Sc2H2IBr3 (space group No. 156) by HSE06+D3 => density 4.566 g cm⁻³, average nearest-neighbour interatomic distance 2.454 angstrom, unit cell dimension a 3.640 angstrom, unit-cell edge length c 14.54 angstrom, average nearest-neighbor distance at the 6-coordinate I site 2.921 angstrom
KYSe2 (space group No. 166) by DFT (PBEsol) => density 4.217 g cm⁻³, average nearest-neighbour interatomic distance 2.960 angstrom, unit cell dimension a 4.147 angstrom, unit-cell edge length c 22.68 angstrom, average nearest-neighbor distance at the 6-coordinate Y site 2.859 angstrom
Cu2FeGaSe4 (space group No. 121) by DFT (PBEsol) => density 5.642 g cm⁻³, average nearest-neighbour interatomic distance 2.375 angstrom, unit cell dimension a 5.528 angstrom, unit-cell edge length c 10.95 angstrom, average nearest-neighbor distance at the 4-coordinate Fe site 2.364 angstrom
Fe2NiSi (space group No. 123) by r2SCAN meta-GGA => density 7.349 g cm⁻³, average nearest-neighbour interatomic distance 2.434 angstrom, unit cell dimension a 3.443 angstrom, unit-cell edge length c 3.784 angstrom, average nearest-neighbor distance at the 12-coordinate Si site 2.517 angstrom
Y2Cu4Pb5 (space group No. 139) by r2SCAN meta-GGA => density 9.780 g cm⁻³, average nearest-neighbour interatomic distance 2.854 angstrom, unit cell dimension a 4.519 angstrom, unit-cell edge length c 24.41 angstrom, avg. 1NN shell distance (Pb site) 3.025 angstrom
MgHgBeS3 (space group P3m1) by DFT (PBEsol) => density 4.445 g cm⁻³, average nearest-neighbour interatomic distance 2.280 angstrom, unit cell dimension a 3.851 angstrom, unit-cell edge length c 9.602 angstrom, average nearest-neighbor distance at the 4-coordinate Be site 2.237 angstrom
ordered Hf2.5Zr0.5C (space group No. 5) by r2SCAN meta-GGA => density 11.52 g cm⁻³, average nearest-neighbour interatomic distance 2.270 angstrom, unit cell dimension a 9.807 angstrom, b-axis lattice constant 5.626 angstrom, unit-cell edge length c 6.181 angstrom, conventional unit-cell parameter β 121.6 deg
MgLaYAl (space group No. 129) by r2SCAN meta-GGA => density 4.215 g cm⁻³, average nearest-neighbour interatomic distance 3.253 angstrom